compound	symmetry	method	remark	energy relative to the P4/nmm structure [meV/atom]
LaSF	P63/mmc, No. 194	r2SCAN	-	30.19
BaZrN2	R-3m	r2SCAN+rVV10	doubtful: it includes the strain energy of another functional's geometry	165.7
Ta2Pd	I4/mcm, No. 140	HSE06	doubtful: it includes the strain energy of another functional's geometry	179.4
V2Pd	Fd-3m, No. 227	HSE12+SOC	doubtful: it includes the strain energy of another functional's geometry	109.2
TaVGe	I4/mmm, No. 139	optB88-vdW	doubtful: it includes the strain energy of another functional's geometry	11.36
TiVGe	P-62m, No. 189	LDA	doubtful: it includes the strain energy of another functional's geometry	125.6
WAl	Fd-3m	RPA@r2SCAN	doubtful: it includes the strain energy of another functional's geometry	63.50
IrB	Cmcm, No. 63	WC	doubtful: it includes the strain energy of another functional's geometry	-11.65
InBi	F-43m	HSE06	doubtful: it includes the strain energy of another functional's geometry	-38.09
TiAg2	P6/mmm, No. 191	optB88-vdW	doubtful: it includes the strain energy of another functional's geometry	133.6